Calculated properties

[r²SCAN] La3Si2 (P4/mbm), point defect Ge_Si, 1 in 12: D(E) averaged from about 0.4 eV below to about 0.4 eV above E_F = 0.893 states/eV per atom
[GGA-PBE] Hf3ZrCN3 (R3m), neutral N vacancy (site 1 of 3), 32-atom cell: D(E) averaged from about 0.4 eV below to about 0.4 eV above E_F = 0.288 states/eV per atom
[DFT-LDA] ordered In0.5Ga0.5Sb0.5As0.5 (R3m), point defect Pb_In, 1 in 7 (remark: doubtful): D(E) averaged from about 0.4 eV below to about 0.4 eV above E_F = 0.190 states/eV per atom
[GGA-PBEsol] SrSnP (P4/nmm), point defect Sn_i^{0}, 24-atom cell: D(E) averaged from about 0.4 eV below to about 0.4 eV above E_F = 0.239 states/eV per atom